Calculated properties

Crystal & Symmetry & System & Theory & Remark & Result \\
\hline
Mo2C & Pbcn, #60 & B_i, B2H6 and H2 partial pressures of 1 bar each, compound formation neglected & DFT-r2SCAN & not checked against measurements; beyond the dilute limit, so only a formal value & log10 of the boron solubility (atoms per host atom) at 400 °C -0.1; log10 of the boron solubility (atoms per host atom) at 800 °C 1.7 \\
VSi2 & P6222, #180 & B_i, B2H6 and H2 partial pressures of 1 bar each, compound formation neglected & RPBE on rescaled r2SCAN geometries & not checked against measurements & log10 of the boron solubility (atoms per host atom) at 100 °C -12.7; log10 of the boron solubility (atoms per host atom) at 400 °C -5.0 \\
Ta2N & P-31m, #162 & B_i, kick-out configuration with B on the N site, in equilibrium with 1 bar B2H6 and 1 bar H2, provided no compound precipitates & DFT-r2SCAN & not checked against measurements; the lowest interstitial has a host atom off its site, which may take a high barrier to reach; in the undisturbed crystal it would dissolve less, bind to vacancies more strongly and perhaps move faster; beyond the dilute limit, so only a formal value & log10 of the boron solubility (atoms per host atom) at 100 °C 4.4; log10 of the boron solubility (atoms per host atom) at 400 °C 4.7; log10 of the boron solubility (atoms per host atom) at 800 °C 5.0 \\
Ta2AlC & P63/mmc, #194 & B_i, kick-out configuration with B on the C site, in equilibrium with 1 bar B2H6 and 1 bar H2, provided no compound precipitates & RPBE on rescaled r2SCAN geometries & not checked against measurements; the lowest interstitial has a host atom off its site, which may take a high barrier to reach; in the undisturbed crystal it would dissolve less, bind to vacancies more strongly and perhaps move faster; beyond the dilute limit, so only a formal value & log10 of the boron solubility (atoms per host atom) at 400 °C -1.8; log10 of the boron solubility (atoms per host atom) at 800 °C 0.9 \\
V2AlC & P63/mmc, #194 & B_i, B2H6 and H2 partial pressures of 1 bar each, compound formation neglected & RPBE on rescaled r2SCAN geometries & not checked against measurements & log10 of the boron solubility (atoms per host atom) at 100 °C -18.0; log10 of the boron solubility (atoms per host atom) at 400 °C -7.7; log10 of the boron solubility (atoms per host atom) at 800 °C -2.7 \\
ZrC & Fm-3m, #225 & B_i, B2H6 and H2 partial pressures of 1 bar each, compound formation neglected & r2SCAN+rVV10 on rescaled r2SCAN geometries & not checked against measurements & log10 of the boron solubility (atoms per host atom) at 100 °C -26.9; log10 of the boron solubility (atoms per host atom) at 400 °C -12.4; log10 of the boron solubility (atoms per host atom) at 800 °C -5.6 \\